First-principles data

Task: estimate the transition-state theory on r²SCAN+rVV10 result for tetrakis(dimethylamido)hafnium adsorbed on a full inhibitor layer of phenylphosphonic acid (bound by PhPO3H2 → PC6H6O3* + ½ H2; 2.0 per nm²) on W (110), bare (1.48 nm² surface unit cell, gas-phase pressure of 10 Pa) (remark: not checked against measurements; with estimated vibrations).
Answer: base-10 logarithm of the equilibrium fractional coverage of the intact adsorbate at 250 °C, without reactions -6.2

Q: What does transition-state theory on rev-vdW-DF2//r²SCAN+rVV10 give for MoOCl4 adsorbed on TiN(111) surface with 1 ML of F at the lattice positions of the next N layer (0.93 nm² surface unit cell, gas-phase pressure of 10 Pa) (remark: not checked against measurements; includes a rearrangement of the surface)?
A: The base-10 logarithm of the equilibrium fractional coverage of the intact adsorbate at 250 °C, without reactions is -9.7.

Q: What does transition-state theory on ωB97M-V//r²SCAN+rVV10 give for HfCl4 adsorbed on a full inhibitor layer of trichloro(propyl)silane (bound by Si(nPr)Cl3 + H* → SiC3H7Cl2* + HCl; 2.5 per nm²), less one molecule per cell, on OH-terminated amorphous HfO2 (6.7 OH nm⁻²) (1.19 nm² surface unit cell, gas-phase pressure of 10 Pa) (remark: not checked against measurements; one patch of a glass that a learned potential made; with estimated vibrations)?
A: The base-10 logarithm of the equilibrium fractional coverage of the intact adsorbate at 250 °C, without reactions is 0.0.

Task: estimate the transition-state theory on r²SCAN+rVV10 result for tris(dimethylamino)silane adsorbed on a full inhibitor layer of (dimethylamino)trimethylsilane (bound by SiMe3(NMe2) + H* → SiC3H9* + C2H7N; 0.7 per nm²) on methylated a-SiO2 (SiOCH model) with 2.8 Si-CH3 and 1.4 OH per nm² (1.45 nm² surface unit cell, gas-phase pressure of 10 Pa) (remark: not checked against measurements; one patch of a glass that a learned potential made; the slab may have a lower form; with estimated vibrations).
Answer: base-10 logarithm of the equilibrium fractional coverage of the intact adsorbate at 250 °C, without reactions -8.1

Task: estimate the transition-state theory on r²SCAN+rVV10 result for HfCl4 adsorbed on a full inhibitor layer of butylsilane (bound by SiH3(nBu) → SiC4H11* + ½ H2; 6.1 per nm²) on bare Cu(111) (1.48 nm² cell, gas at 10 Pa) (remark: not checked against measurements; with estimated vibrations).
Answer: base-10 logarithm of the equilibrium fractional coverage of the intact adsorbate at 250 °C, without reactions -10.5